DFT results

We ran rVV10 on TiSn$_4$S$_4$Se$_6$ (No. 156) (+0.75% biaxial strain in the (0001) plane) and found that its lowest optical phonon at the zone centre (negative if imaginary) is -64.06 cm⁻¹.

When Sn$_2$CaS$_3$ (No. 139) is calculated with DFT (r2SCAN), the electron effective mass is 0.15 m_e.